Calculated properties

Q: What does LDA give for Nb3MoCo2Cu2 (P4mm)?
A: The electronic density of states near the Fermi level (within about 0.2 eV) is 1.042 states/eV per atom.

Task: estimate the r2SCAN+rVV10 result for rhombohedral As2Ga2S3Te3 (#160) (biaxial ε∥ = +0.5%, (0001) plane) (remark: doubtful: the average over energy may be far from the value at the Fermi level itself, and can even change the other way).
Answer: electronic density of states near the Fermi level (within about 0.2 eV) 0.119 states/eV per atom